Q: What does SevenNet-0 (machine-learned potential) give for Fe2InN (P63/mmc)?
A: The ΔE_f is -0.01 eV per atom.

Task: estimate the r²SCAN result for Ta4NbC4 (I4/m).
Answer: ΔE_f -0.74 eV per atom

Q: What does r²SCAN give for Ta2NbWCo8 (P-4m2) (remark: doubtful: a missing or small moment may come from starting with too little spin, or none)?
A: The ΔE_f is 0.02 eV per atom.

Q: What does optB88-vdW give for Y2CuAgSe4 (C2/m) (ordered C2/m structure with 100% unlike-atom pairs) (remark: doubtful: it includes the strain energy of another functional's geometry)?
A: The ΔE_f is -1.27 eV per atom.